DFT results

r2SCAN+rVV10 run on TiTaBi₂ [#8] finished: magnetic moment per atom = 0.0 Bohr magnetons per atom